Calculated properties

Formula & System & Method & Remark & Result \\
\hline
NH₂/NH-terminated amorphous Si₃N₄ (4.3 NH₂/nm², 4.3 NH/nm²) & reaction [C2H3O2]* + Ru(dmpd)2 → dmpd* + [C2H3O2]Ru(dmpd) (Ru(dmpd)2 = bis(2,4-dimethylpentadienyl)ruthenium) at a full inhibitor layer of acetic acid (bound by AcOH + NH2* → C2H3O2* + NH3; 4.3 per nm²), in-plane cell area 1.16 nm², pressure of the gas 10 Pa & transition-state theory on HSE06-D3(BJ)//r2SCAN+rVV10 & not checked against measurements; from a constrained structure, not a true saddle; its edge-sharing tetrahedra may be unusually reactive; one patch of a glass that a learned potential made; the final products' energy is unknown; the slab has a lower form; with estimated vibrations & log10 of the net rate per site in s⁻¹ at 150 °C, for this reaction in the absence of competing ones -63.7; log10 of the net rate per site in s⁻¹ at 250 °C, for this reaction in the absence of competing ones -51.9; log10 of the net rate per site in s⁻¹ at 350 °C, for this reaction in the absence of competing ones -43.9 \\
amorphous SiO2 with 4.1 OH per nm² & reaction O-H* + ZrCl4 → O-ZrCl3* + HCl, 1.45 nm² cell, gas at 10 Pa & transition-state theory on rev-vdW-DF2//r2SCAN+rVV10 & this method missed its lab check on sticking probabilities; one patch of a glass that a learned potential made; the slab has a lower form & log10 of the net rate per site in s⁻¹ at 150 °C, for this reaction in the absence of competing ones 4.2; log10 of the net rate per site in s⁻¹ at 250 °C, for this reaction in the absence of competing ones 3.7; log10 of the net rate per site in s⁻¹ at 350 °C, for this reaction in the absence of competing ones 3.1; log10 of the net rate per site in s⁻¹ at 450 °C, for this reaction in the absence of competing ones 2.6 \\
clean W(110) surface & reaction [C2H5O]* + Ru(EtCp)2 → EtCp* + [C2H5O]Ru(EtCp) (Ru(EtCp)2 = bis(ethylcyclopentadienyl)ruthenium) at a full inhibitor layer of ethanol (bound by EtOH → C2H5O* + ½ H2; 6.7 per nm²), less one molecule per cell,, in-plane cell area 1.48 nm², pressure of the gas 10 Pa & transition-state theory on rev-vdW-DF2//r2SCAN+rVV10 & not checked against measurements; an inhibitor lifts off the surface, over an unknown barrier; from a constrained structure, not a true saddle; includes a rearrangement of the surface; the final products' energy is unknown; the reference layer relaxed to a lower form; the top may be a constrained point on the way into the layer; with estimated vibrations & log10 of the net rate per site in s⁻¹ at 150 °C, for this reaction in the absence of competing ones -31.3; log10 of the net rate per site in s⁻¹ at 250 °C, for this reaction in the absence of competing ones -25.7; log10 of the net rate per site in s⁻¹ at 350 °C, for this reaction in the absence of competing ones -21.8 \\
clean Ru(0001) surface & reaction Ru(cymene)(chd) → C16H21Ru* + H* (by C-H scission; Ru(cymene)(chd) = (1,3-cyclohexadiene)(p-cymene)ruthenium), in-plane cell area 1.01 nm², pressure of the gas 10 Pa & transition-state theory on rev-vdW-DF2//r2SCAN+rVV10 & this method missed its lab check on sticking probabilities; a higher saddle may lie on the way; assumes that the H is carried off; crowded by its periodic images; the adsorbed molecule has a nearly broken bond; with estimated vibrations & log10 of the net rate per site in s⁻¹ at 150 °C, for this reaction in the absence of competing ones 3.5; log10 of the net rate per site in s⁻¹ at 250 °C, for this reaction in the absence of competing ones 4.1; log10 of the net rate per site in s⁻¹ at 350 °C, for this reaction in the absence of competing ones 4.1; log10 of the net rate per site in s⁻¹ at 450 °C, for this reaction in the absence of competing ones 4.0 \\
amorphous Al₂O₃ with 7.2 OH per 100 Å² of surface & reaction Ru(tmm)(CO)3 → Ru(tmm)(CO)2* + CO (Ru(tmm)(CO)3 = tricarbonyl(trimethylenemethane)ruthenium) at a full inhibitor layer of butylphosphonic acid (bound by BuPO3H2 + OH* → PC4H10O3* + H2O; 5.4 per nm²), less one molecule per cell,, in-plane cell area 1.11 nm², pressure of the gas 10 Pa & transition-state theory on ωB97M-V//r2SCAN+rVV10 & not checked against measurements; a structure isn't fully relaxed; from a constrained structure, not a true saddle; one patch of a glass that a learned potential made; other bonds change too; the final products' energy is unknown; the reference layer relaxed to a lower form; the slab has a lower form; with estimated vibrations & log10 of the net rate per site in s⁻¹ at 150 °C, for this reaction in the absence of competing ones -68.4; log10 of the net rate per site in s⁻¹ at 250 °C, for this reaction in the absence of competing ones -55.4; log10 of the net rate per site in s⁻¹ at 350 °C, for this reaction in the absence of competing ones -46.5 \\